Q: What does WC give for zinc(II) selenide (ZnSe)?
A: The calculated band gap is 1.13 eV.
In experiments on it, the band gap is 2.82 eV.

Task: estimate the GGA-PBE result for cubic KTO (KTaO3) (space group Pm-3m, cubic) (+1.2% biaxial strain in the (001) plane).
Answer: calculated band gap 2.03 eV
Measurements on unstrained KTaO3 (perovskite, Pm-3m) find a band gap of 3.6 eV.